DFT results

gaseous tris(methylcyclopentadienyl)scandium (Sc(MeCp)3), Sc atom (bonded to 15 C), in the isolated-molecule limit; r²SCAN ΔSCF on r²SCAN+rVV10 geometries (remark: its lab check passed, but lacked some of these elements; less sure for a transition metal in a compound); core-level Sc 2p3/2 binding-energy shift (relative to Sc bonded to 15 C in gaseous ScCp3): -0.36 eV; initial-state part of the Sc 2p3/2 shift (relative to Sc bonded to 15 C in gaseous ScCp3): -0.25 eV; final-state (screening) part of the Sc 2p3/2 shift (relative to Sc bonded to 15 C in gaseous ScCp3): -0.11 eV